Crystal; System; Functional; Remark; Photon energy at which the O K-edge absorption cross section first reaches 0.25 Mb [eV]; Center of gravity of the O K-edge absorption from 528 to 548 eV [eV]; X-ray absorption peak energy Ep (O K edge, 1st of 5 peaks) [eV]; Energy position of oxygen K-edge XANES peak 2 of 5 [eV]; Energy of the 3rd of 5 peaks in the O K-edge XAS spectrum [eV]; O K-edge XANES peak energy (peak 4 of 5) [eV]
amorphous InGaZnO4 of low density (4.75 g/cm³); O atom (neighbours Ga at 1.88 Å (which has 4 O), Ga at 2.03 Å (5 O), In at 2.22 Å (5 O), In at 2.27 Å (5 O)), defect-free, quenched sample 3, 1 eV broadening, energy scale calibrated to ZnO's measured peak; r2SCAN with a full core hole; "such values missed their lab check; a learned potential made the glass"; 532.09; 538.84; 534.1; 535.8; 538.7; 540.5